Ca₂MgPt₂Ge₃ (Cm) by r²SCAN → CIELAB lightness L* 75, redness (a*) 0.00, yellowness (b*) 1, metric chroma C*ab 1
PtCrPaO₆ (P3̄1c) by r²SCAN → average volume per atom 11.7 Å³ per atom
Na₂S₂O₃ (P2₁/c) by r²SCAN → 44 component of the elastic stiffness tensor in Voigt notation 15.4 GPa, 55 component of the elastic stiffness tensor in Voigt notation 14.1 GPa, 66 component of the elastic stiffness tensor in Voigt notation 19.9 GPa, 15 component of the elastic stiffness tensor in Voigt notation 5.1 GPa, 25 component of the elastic stiffness tensor in Voigt notation 0.7 GPa, 35 component of the elastic stiffness tensor in Voigt notation 2.6 GPa
KSbS₃ (P2₁) by r2SCAN+rVV10 → electron effective mass me* at 21° from a 0.46 m_e, me*[010] 1.1 m_e, conduction-band effective mass at 9° from [101] 1.1 m_e